DFT results

compound, case, method, result
isolated neutral B–Xe atom pair, lowest-energy electronic state found, scalar-relativistic r2SCAN, ε_HOMO(R = 1.6 Å) -3.81 eV; ε_HOMO(R = 1.8 Å) -3.68 eV; ε_HOMO(R = 2 Å) -3.69 eV; ε_HOMO(R = 2.2 Å) -3.77 eV; ε_HOMO(R = 2.4 Å) -3.89 eV; ε_HOMO(R = 2.6 Å) -4.03 eV
isolated neutral Si–Tc atom pair, lowest-energy electronic state found, scalar-relativistic r2SCAN, ε_HOMO(R = 0.2 Å) -4.58 eV; ε_HOMO(R = 0.25 Å) -4.58 eV; ε_HOMO(R = 0.3 Å) -4.55 eV; ε_HOMO(R = 0.35 Å) -4.48 eV; ε_HOMO(R = 0.4 Å) -3.96 eV; ε_HOMO(R = 0.45 Å) -3.78 eV